Calculated properties

| compound | symmetry | theory | remark | energy of mixing from LaVO4 and ScVO4 in the I41/amd structure [meV/atom] |
|---|---|---|---|---|
| LaO8ScV2 | I-4m2 | r2SCANh | doubtful: it includes the strain energy of another functional's geometry | 65.24 |